First-principles data

compound, symmetry, system, functional, remark, result
monoclinic MgCd3SeSTe2, "Cm, monoclinic", -, B3PW91, -, theoretical band gap E_g 2.0 eV
tetragonal Pd7PbP2, "I4/mmm, tetragonal", (001) plane strained biaxially by +1.2%, PET-OMat-S (machine-learned potential), -, strain energy 3.017 meV/atom; average in-plane stress (tensile positive) 2.460 GPa
rhombohedral Mg2Sc3AlO8, "R-3m, rhombohedral", -, rigid-ion Morse (force field), -, V/N 11 Å³/atom
Ti3Mo, Immm, -, DFT-r2SCAN, -, cell parameter a 3.198 Å; length of lattice vector b 4.569 Å; c lattice constant 9.119 Å; mass density 5.971 g/cc; ⟨d_NN⟩ 2.643 Å; shortest distance between molybdenum and a neighbouring atom 2.594 Å
rhombohedral HgZnO2, "R-3m, rhombohedral", (10-10) plane strained biaxially by -1.6%, SevenNet-0 (machine-learned potential), doubtful: a label or description may not fit the structure that was computed, strain energy 5.459 meV/atom; average in-plane stress (tensile positive) -2.918 GPa
tetragonal Bi2RuFeO6, "P4/mmm, tetragonal", P = 5 GPa, DFT-r2SCAN, -, V/N 12 Å³/atom
tetragonal LaFe2AlO6, "P4/mmm, tetragonal", -, DFT-PBEsol, -, average DOS within approximately ±0.2 eV of the Fermi level 0.421 states/eV per atom; spin polarization ratio near the Fermi energy -44.13 %; max. atomic spin moment m_s 2.408 μB
orthorhombic AtIBr2, "Cmc21, orthorhombic", -, rVV10, -, V/N 39 Å³/atom
orthorhombic CoAlGe, "Pnma, orthorhombic", -, PET-OMat-S (machine-learned potential), -, ΔH_f -0.3 eV per atom
Fe-langasite Sr3Fe3Si2SbO14, -, spin-parallel state, LDA+U, -, total magnetic moment per atom 0.7 μ_B/atom
monoclinic CH7N7O4, "Pc, monoclinic", (001) plane strained biaxially by -1%, HISS, -, theoretical band gap E_g 4.3 eV
monoclinic CsCuAs, "C2/m, monoclinic", (100) plane strained biaxially by -1%, r2SCAN+D3(BJ), "doubtful: the k-mesh, or the interpolation on it, may be too coarse", strain energy 1.298 meV/atom; average in-plane stress (tensile positive) -0.589 GPa
tetragonal CoPd2Zn, "P4mm, tetragonal", (001) plane strained biaxially by +1.5%, DFT-PBEsol, -, average DOS within approximately ±0.2 eV of the Fermi level 0.814 states/eV per atom; mean magnitude of the group velocity on the Fermi surface 2.950 10⁵ m/s; spin polarization ratio near the Fermi energy -54.65 %; max. atomic spin moment m_s 1.599 μB; magnetocrystalline anisotropy energy (positive for an easy axis) 0.109 meV/atom; magnetocrystalline anisotropy energy density (positive for an easy axis) 1.325 MJ/m³
hexagonal BaAu3Ni2, "P6/mmm, hexagonal", -, vdW-DF-cx, -, average DOS within approximately ±0.2 eV of the Fermi level 0.624 states/eV per atom
TiAl3-type TaPd3, -, P = 20 GPa, r2SCAN-L, -, average DOS within approximately ±0.2 eV of the Fermi level 0.340 states/eV per atom; mean magnitude of the group velocity on the Fermi surface 5.533 10⁵ m/s
NiPS3, C2/m, -, r2SCAN+rVV10, -, V/N 18 Å³/atom